DFT results

Crystal	Space group	System	Functional	Theoretical band gap [eV]	experiment
BiSbSeTe2	#12	2D sheet, 2 monolayers	HSE06@PBE	0.70	-
cubic CdS (110) surface	#216	18.8 Å thick layer	PBE0@PBE	2.86	bulk CdS (zincblende, F-43m): band gap 2.4 eV (300 K, direct)